α-cristobalite SiO2(101) with 4.9 single silanols per nm², Cl atom (in C6H18BiClSbSi2; bonded to Bi; accepting an H bond from O) of the adsorbed product of the step O-BiCl2* + Sb(SiMe3)3 → O-BiCl(Sb(SiMe3)2)* + SiMe3Cl (earlier: BiCl3 binds at O-H and loses Cl as HCl), coverage 0.61 per nm² by HSE06 ΔSCF on r2SCAN+rVV10 geometries (remark: not checked against measurements; the product may have lower forms; less sure, as electrons probably drifted into a level that the hole pulls down) → core-level Cl 2p3/2 binding-energy shift (relative to Cl bonded to Bi in gaseous BiCl3) -1.40 eV
pristine iridium (111) substrate, Cl atom (in Cl4W; bonded to W) of the adsorbed product of the step WCl5 → WCl4* + Cl*, coverage = 0.98/nm2 by PBEsol ΔSCF on r2SCAN+rVV10 geometries (remark: not checked against measurements; the product may have lower forms) → core-level Cl 2p3/2 binding-energy shift (relative to Cl bonded to H in gaseous HCl, after adding the adsorbate-free surface's work function) -3.45 eV
pristine copper (111) substrate, Cl atom (bonded to Al, and to Cu of the surface; Cl-Al 2.17 Å, Cl-surface Cu 2.56 Å; one of 2 alike) of intact adsorbed Al2Cl6, coverage = 1.14/nm2 by r2SCAN ΔSCF on r2SCAN+rVV10 geometries (remark: not checked against measurements; partly dissociated, with a bond stretched by over 18%; at best metastable, as a reacted form is lower) → core-level Cl 2p3/2 binding-energy shift (relative to Cl bonded to Al in gaseous Al2Cl6, after adding the adsorbate-free surface's work function) -2.06 eV, initial-state part of the Cl 2p3/2 shift (relative to Cl bonded to Al in gaseous Al2Cl6, after adding the adsorbate-free surface's work function) 0.44 eV, final-state (screening) part of the Cl 2p3/2 shift (relative to Cl bonded to Al in gaseous Al2Cl6, after adding the adsorbate-free surface's work function) -2.50 eV
gaseous silicon dichloride (SiCl2), Cl atom (bonded to Si; one of 2 alike), isolated molecule by all-electron r2SCAN ΔSCF on r2SCAN+rVV10 geometries → core-level Cl 2p3/2 binding-energy shift (relative to Cl bonded to H in gaseous HCl) -1.23 eV
bare Au(111), Cl atom (in ClH2Si; bonded to Si) of the adsorbed product of the step SiH2Cl2 → SiH2Cl* + Cl*, coverage 0.86 per nm² by PBEsol ΔSCF on r2SCAN+rVV10 geometries (remark: not checked against measurements; the real surface's full reconstruction is left out; the product may have lower forms) → core-level Cl 2p3/2 binding-energy shift (relative to Cl bonded to Si in gaseous SiH2Cl2, after adding the adsorbate-free surface's work function) -2.47 eV
(100)-oriented Si0.5Ge0.5 with a bare surface (tilted dimers, p(2×2) superstructure), Cl atom (bonded to Ge of the surface) of reacted ClF3 (split into Cl (on Ge) and 3 × F (on Si)), coverage = 0.82/nm2 by HSE06 ΔSCF on r2SCAN+rVV10 geometries (remark: not checked against measurements; one random arrangement of the alloy; other products may be lower) → core-level Cl 2p3/2 binding-energy shift (relative to Cl bonded to 3 F in gaseous ClF3) -9.93 eV
bare GaN(10-10), Cl atom (bonded to Al, and to Ga of the surface; one of 2 alike) of intact adsorbed AlCl3, coverage 1.01 per nm² by PBEsol ΔSCF on r2SCAN+rVV10 geometries (remark: not checked against measurements; at best metastable, as a reacted form is lower) → core-level Cl 2p3/2 binding-energy shift (relative to Cl bonded to Al in gaseous AlCl3) -2.39 eV
hydroxylated m-HfO2(-111) with terminal and bridging OH coverages of 2.3 and 2.3 nm⁻², Cl atom (bonded to W; accepting an H bond from O; one of 2 alike) of intact adsorbed WCl6, coverage = 0.76/nm2 by r2SCAN ΔSCF on r2SCAN+rVV10 geometries (remark: not checked against measurements; at best metastable, as a reacted form is lower; a bond of the surface opens; less sure, as electrons probably drifted into a level that the hole pulls down) → core-level Cl 2p3/2 binding-energy shift (relative to Cl bonded to W in gaseous WCl6) -1.55 eV, final-state (screening) part of the Cl 2p3/2 shift (relative to Cl bonded to W in gaseous WCl6) -0.96 eV
Ge(100)-(2×1) with two H atoms per dimer, one at each end, Cl atom (in Cl5Si2; bonded to Si; one of 5 alike) of the adsorbed product of the step Ge-H* + Si2Cl6 → Ge-Si(SiCl3)Cl2* + HCl (SiCl3 = trichlorosilyl), coverage = 0.78/nm2 by PBEsol ΔSCF on r2SCAN+rVV10 geometries (remark: not checked against measurements; the product may have lower forms) → core-level Cl 2p3/2 binding-energy shift (relative to Cl bonded to Si in gaseous Si2Cl6) -1.62 eV
bare RuAl(110) surface, Cl atom (bonded to Ta, and to Ru of the surface; one of 4 alike) of intact adsorbed TaCl5, coverage = 1.00/nm2 by r2SCAN ΔSCF on r2SCAN+rVV10 geometries (remark: not checked against measurements; at best metastable, as a reacted form is lower) → core-level Cl 2p3/2 binding-energy shift (relative to Cl bonded to Ta in gaseous TaCl5, a mean over 5 such atoms, after adding the adsorbate-free surface's work function) -2.47 eV, initial-state part of the Cl 2p3/2 shift (relative to Cl bonded to Ta in gaseous TaCl5, a mean over 5 such atoms, after adding the adsorbate-free surface's work function) -0.06 eV, final-state (screening) part of the Cl 2p3/2 shift (relative to Cl bonded to Ta in gaseous TaCl5, a mean over 5 such atoms, after adding the adsorbate-free surface's work function) -2.41 eV
bare hexagonal La2O3(0001), Cl atom (bonded to 2 La of the surface) of reacted SiHCl3 (split into Cl2HSi (on La and O) and Cl (on La)), coverage 0.83 per nm² by PBEsol ΔSCF on r2SCAN+rVV10 geometries (remark: not checked against measurements; other products may be lower; a little less sure, as it converged slowly) → core-level Cl 2p3/2 binding-energy shift (relative to Cl bonded to Si in gaseous SiHCl3) -4.15 eV
bare α-Al2O3 (0001) substrate, Cl atom (in Cl4Nb; bonded to Nb, and to Al of the surface; one of 2 alike) of reacted NbCl5 (split into Cl4Nb (on Al and O) and Cl (on Al)), coverage = 0.73/nm2 by PBEsol ΔSCF on r2SCAN+rVV10 geometries (remark: not checked against measurements; other products may be lower) → core-level Cl 2p3/2 binding-energy shift (relative to Cl bonded to Nb in gaseous NbCl5, a mean over 5 such atoms) -1.34 eV
Mo(110), with half a layer of O in threefold hollows (2×1), Cl atom (bonded to Mo, and to 2 Mo of the surface) of intact adsorbed MoOCl4, coverage 0.89 per nm² by r2SCAN ΔSCF on r2SCAN+rVV10 geometries (remark: not checked against measurements; partly dissociated, with a bond stretched by over 18%; at best metastable, as a reacted form is lower) → core-level Cl 2p3/2 binding-energy shift (relative to Cl bonded to Mo in gaseous MoOCl4, after adding the adsorbate-free surface's work function) -1.95 eV, initial-state part of the Cl 2p3/2 shift (relative to Cl bonded to Mo in gaseous MoOCl4, after adding the adsorbate-free surface's work function) 0.35 eV, final-state (screening) part of the Cl 2p3/2 shift (relative to Cl bonded to Mo in gaseous MoOCl4, after adding the adsorbate-free surface's work function) -2.30 eV
clean c-TaN(100) with a distorted structure, Cl atom (bonded to Si, and to Ta of the surface; Cl-Si 2.50 Å, Cl-surface Ta 2.52 Å; one of 3 alike) of intact adsorbed Si2Cl6, coverage = 0.65/nm2 by RPBE ΔSCF on r2SCAN+rVV10 geometries (remark: not checked against measurements; the thin slab distorts; the surface is metastable, as it has a lower form; partly dissociated, with a bond stretched by over 18%; the slab is probably too thin, so it may be 0.4 eV off) → core-level Cl 2p3/2 binding-energy shift (relative to Cl bonded to Si in gaseous Si2Cl6, after adding the adsorbate-free surface's work function) -4.10 eV
bare zinc-blende ZnS(110), Cl atom (bonded to Hf; one of 2 alike) of intact adsorbed HfCl4, coverage 0.82 per nm² by PBEsol ΔSCF on r2SCAN+rVV10 geometries (remark: not checked against measurements) → core-level Cl 2p3/2 binding-energy shift (relative to Cl bonded to Hf in gaseous HfCl4) -1.95 eV
pristine rhodium (111) substrate, Cl atom (bonded to Nb, and to Rh of the surface; one of 2 alike) of intact adsorbed NbCl5, coverage = 1.01/nm2 by RPBE ΔSCF on r2SCAN+rVV10 geometries (remark: not checked against measurements; at best metastable, as a reacted form is lower) → core-level Cl 2p3/2 binding-energy shift (relative to Cl bonded to Nb in gaseous NbCl5, a mean over 5 such atoms, after adding the adsorbate-free surface's work function) -2.16 eV